{"formula": "Pmn2₁ Cu₂HgSiSe₄(110)/I4₁/amd TbAsO₄(110) heterostructure", "xc": "r2SCAN+rVV10 with HSE06 band edges", "remark": "4f levels left out", "valence band offset (Cu₂HgSiSe₄ relative to TbAsO₄) [eV]": 3.52, "conduction band offset (Cu₂HgSiSe₄ relative to TbAsO₄) [eV]": -1.44}
{"formula": "F4̄3m CdTe(111)B/P2₁/c BaO₂H₂(101̄) heterostructure", "xc": "r2SCAN+rVV10 with HSE06 band edges", "valence band offset (CdTe relative to BaO₂H₂) [eV]": 2.07, "conduction band offset (CdTe relative to BaO₂H₂) [eV]": -3.12}
{"formula": "Fm3̄m RbH(100)/P6₃/mmc CuScO₂(101̄0) heterostructure", "xc": "r2SCAN+rVV10 with HSE06 band edges", "valence band offset (RbH relative to CuScO₂) [eV]": 0.01, "conduction band offset (RbH relative to CuScO₂) [eV]": 0.26}
{"formula": "P3̄m1 CaCd₂P₂(0001)/R3̄ BaSnF₆(112̄0) heterostructure", "xc": "r2SCAN+rVV10 with HSE06 band edges", "valence band offset (CaCd₂P₂ relative to BaSnF₆) [eV]": 6.96, "conduction band offset (CaCd₂P₂ relative to BaSnF₆) [eV]": 0.83}